Calculated properties

## Rh2O3 [R-3c], +1.5% biaxial strain in the (10-10) plane, other dimensions held
DFT (PBE) results
remark: doubtful
average electron effective mass: 2.40 mₑ

## Mg2TiSiO6 [R3]
rigid-ion Morse (force field) results
compression modulus: 177 GPa

## rhombohedral LiAlO2 [R-3m]
DFT (PBE) results
calculated energy band gap: 3.92 eV

## monoclinic In4AuAlAs5P [Cm]
TPSS results
remark: doubtful: it includes the strain energy of another functional's geometry
E_form: -0.11 eV atom⁻¹

## monoclinic ordered Ga0.5Al0.5N [Pm], ε_biax = -1.5% in the (100) plane
PET-OMat-S+D3(BJ) (machine-learned potential) results
cell volume per atom: 8.7 Å³ per atom

## rhombohedral ordered AlP0.5As0.5 [R3m], ε_biax = +1.2% in the (0001) plane
PET-OMat-S (machine-learned potential) results
cell volume per atom: 22.6 Å³ per atom

## cubic Li3Bi [Fm-3m], ε_[111] = -0.75%, uniaxial
DFT (PBEsol) results
directional harmonic mean hole mass ⟨1/mh*⟩⁻¹: 0.189 mₑ
strain energy per atom: 0.409 meV per atom
stress along the uniaxial loading direction (positive for tension): -0.681 GPa

## rhombohedral AgCuAl2 [R3m]
EAM (force field) results
cell volume per atom: 15.7 Å³ per atom